Computed values

Task: estimate the PBE+D3 result for S(Cl) (next to 1 Li) in Cs2LiInCl4 (P4mm, no. 99) (sublattice concentration 1/16) (remark: doubtful: it includes the strain energy of another functional's geometry).
Answer: substitution energy 3.4 eV